DFT (PBEsol) run on rhombohedral Bi₄Se₃ (R3̄m) finished: shear modulus (VRH average) = 20.69 GPa, Hill-averaged Young's modulus = 53.45 GPa, C11 = 79.34 GPa, C12 = 31.53 GPa, C13 = 31.55 GPa, C33 = 48.80 GPa
DFT-LDA run on w-InN, +1.6% equibiaxial strain in (0001) finished: energy relative to the unstrained structure = 5.757 meV atom⁻¹, mean in-plane stress σ∥ (positive = tensile) = 4.079 GPa
DFT-LDA run on L11 PtCu (R-3m), -1% biaxial strain in the (0001) plane (remark: doubtful) finished: density of states N(E) averaged over approximately EF ± 0.2 eV = 0.391 states/eV per atom
DFT (PBE) run on triclinic Li₃AlAs₂Mo₂O₁₄ (P1̄) (remark: doubtful) finished: orientationally averaged effective hole mass (harmonic average) = 2.793 m_0
DFT (PBE) run on Cs2LiMoF6 (Fm-3m) finished: net spin moment = 0.3 μB per atom
r2SCAN+D3(BJ) run on monoclinic HfZrSe₂Te₂ (P2/m), -2.4% uniaxial deformation along [001] finished: V/N = 28 Å3/atom
HSE06 hybrid DFT run on monoclinic AuBiTe₂O₈ (P2), at 12 GPa (remark: doubtful: the step to a band edge, which was taken from another method's bands, may not hold here) finished: calculated electronic band gap = 0.5 eV
PBE+U run on monoclinic Ca₄EuNi₅ (P2₁/m) finished: formation energy from the elements = -0.1 eV per atom